compound; symmetry; system; method; work function φ [eV]
BaNiCu2; R-3m, #166; (11-20) slab, 6.2 Å slab; HISS; 2.91